Compound	Symmetry	System	Method	Bulk modulus B [GPa]
Al3MoRu2	P4/mmm, #123	on the lattice of Ti3MoRu2	r²SCAN	149
Pt4AgPdGe2	Cm, #8	-	PET-OMAD-S (machine-learned potential)	175
Cs2ThCl6	Fm-3m, #225	-	r²SCAN	10
Pd2PtCu5	Cmmm, #65	-	EAM (force field)	124
Ir2B3	P63/mmc, #194	on the lattice of Co2B3	HSE06	816
Co2IrAl4	R-3m, #166	-	MACE-MPA-0 (machine-learned potential)	163
Mn2IrCo2PdGa2	P-4m2, #115	-	SevenNet-l3i5 (machine-learned potential)	183
MgHg3SeTe3	P3m1, #156	-	PBEsol	42